Computed values

At the r2SCAN, averaged at 300 K level, AsLiMn [P4/nmm, tetragonal] shows a mean hole mass of 0.96 mₑ.